MnRu2Al (I4/mmm) / GGA-PBEsol / unit-cell parameter a: 4.175 Å / c-axis lattice parameter: 5.894 Å / volumetric mass density: 9.181 g/cc / mean nearest-neighbour distance: 2.555 Å / shortest bond length from Al to its first coordination sphere: 2.555 Å / longest Al–neighbour distance in the first coordination sphere: 2.555 Å
cubic InAl3N4 (#221), under 9 GPa pressure / r²SCAN (remark: doubtful) / hole eff. mass (directional harmonic avg.): 0.409 m_0
tetragonal Bi2O2S (#139), at the lattice parameters of Bi2O2Se / GGA-PBE / mean nearest-neighbour distance: 2.543 Å / S-site bond length averaged over the 20 nearest neighbours: 3.579 Å
L10 AuAg (P4/mmm), -3% uniaxial strain along [100] / GGA-PBE / lowest zone-centre optic mode frequency (negative when imaginary): 82.40 1/cm
monoclinic Au7InO4 (#12) / GGA-PBE / volumetric mass density: 11.18 g/cc / mean nearest-neighbour distance: 2.094 Å / unit-cell parameter a: 7.116 Å / unit cell dimension b: 6.590 Å / c-axis lattice parameter: 9.979 Å / angle between the a and c axes of the conventional cell: 98.62 degrees
Mn2AuAl (Pmmm) / WC / net magnetic moment μ: 1.46 μB per atom
trigonal Ga2PAs (#156) / PBE+D3 / volume: 22.3 Å³/atom
cubic BiAgCs2Cl6 (#225), at the lattice parameters of Cs2AgInCl6 / GGA-PBEsol / lowest zone-centre optic mode frequency (negative when imaginary): -33.67 1/cm
WB4 (Immm), -0.75% biaxial strain in the (001) plane / GGA-PBEsol (remark: without LO-TO splitting) / highest-frequency Γ mode without LO–TO splitting: 871 1/cm
Ag7Mg (P-6m2) / GGA-PBE / volume: 18.0 Å³/atom
ScGa2PO7 (Cm) / GGA-PBE / calculated band-gap energy: 4.23 eV
monoclinic ZrTi2VN4 (#10) / GGA-PBE / net magnetic moment μ: 0.11 μB per atom
orthorhombic Tl5Th3 (#63), -0.5% (001) biaxial strain / r²SCAN / volume: 28.3 Å³/atom
rhombohedral Pb5Mg3S7Se (#160) / vdW-DF-cx (remark: doubtful: the gap is so narrow that the bands may be crossed or inverted) / calculated band-gap energy: 0.07 eV
tetragonal SnPbTl2I6 (#123) / r2SCAN+rVV10 / average electron effective mass: 0.11 m_0
trigonal Zr2SSeTe2 (#156), under uniaxial strain of -2% in the [1-100] direction / PBE+D3(BJ) / calculated band-gap energy: 0.00 eV